Compound & System & Theory & Remark & ΔE$_B$(Zn 1s, initial state) with respect to the pristine-film Zn average [eV] & Defect-induced initial-state shift in the Zn 1s binding energy of the same atom [eV] \\
\hline
InGaZnO$_4$ in the amorphous phase & Zn atom (bonded to 4 O; 2.81 Å from the defect) at interstitial H (charge -1; as a hydroxyl; nearest metals Zn at 2.3 Å, In at 2.4 Å, Zn at 2.4 Å, Zn at 2.5 Å and Zn at 2.8 Å) & r2SCAN meta-GGA & not checked against measurements; a learned potential made the glass; it may ionize in a larger cell; metals trap two of the electrons, and in HSE06 such forms are almost never as stable as charge +1; includes a lasting rearrangement of the glass; without the cell's charged background, about 0.2 eV higher per unit of positive charge; with the core hole its sign may differ & 0.37 & 0.17 \\